Computed values

With PBE, we obtain for a (111)-oriented L12 Ag3Au surface (t_film = 4.8 Å) a work function φ of 4.82 eV.
Calculations on a 2D form of monoclinic gallium selenide [C2/m] (2-layer stack) with r2SCAN+D3(BJ) yield a mean distance to the closest neighbouring atom of 2.443 angstrom, a geometric thickness (center to center of the outermost atoms) of 8.788 angstrom and an average spacing between neighboring layers of 5.610 angstrom.
With optB86b-vdW, we obtain for the (001) surface of MoSi [P213] (4.8 Å film) (remark: doubtful: it includes the strain energy of another functional's geometry) a surface energy of 2.39 J m⁻².
Calculations on a 2D form of ScSbSeTe2 with PBEsol yield a calculated width of the largest electronic gap close to EF of 1.000 eV and a calculated energy gap between occupied and unoccupied states of 1.000 eV.